| formula | symmetry | functional | bulk modulus K [GPa] |
|---|---|---|---|
| Y5In4 | #193 | r2SCAN meta-GGA | 59 |